Simulation summary

With PBEsol at r2SCAN's lattice, we obtain for C_i-F_i in 4H-SiC (4H polytype, charge -2, Cs symmetry) (remark: further local modes may be missing) a length of the defect's C-C bond of 1.440 angstrom and an interatomic distance d_F–Si from the defect F, averaged over 3 adjacent Si atoms of 1.923 angstrom.